DFT results

Calculations on CaMg2N2 (space group P-3m1) with DFT (r2SCAN) yield a shear modulus of 82 GPa and a Young's modulus of elasticity of 198 GPa. Calculations on Cd₇Cu₁₆O₃₂Pt (space group No. 82) with r2SCAN+U yield a ρ of 7.02 g/cm³, a decomposition energy (negative if stable) of 56 meV atom⁻¹ and a Fermi-level density of states of 0.12 per eV per atom. With DFT (r2SCAN), we obtain for the (112) surface of NbRhGe (space group Pnma) a surface energy per unit area of 2.02 J/m2. With G0W0 with spin-orbit coupling, we obtain for Te5O4F22 (space group I41/a) a computed band gap of 7.46 eV.